{"compound": "Cd3S2Se", "space_group": "Cm", "system": "P_Se (site 1 of 2), substituted fraction x = 1/6", "method": "r²SCAN+D3(BJ)-ATM", "ΔE_sub [eV]": 2.43}
{"compound": "iron rhodium (FeRh)", "system": "thin (110)-oriented layer, t ≈ 10 Å, outermost Fe atoms replaced with Al", "method": "DFT-PBEsol", "E_vac − E_F [eV]": 4.88}